Task: estimate the GGA-PBEsol result for ⅔ H + ⅓ Cl on Si(111) at +1% strain.
Answer: grafting energy -0.232 eV per site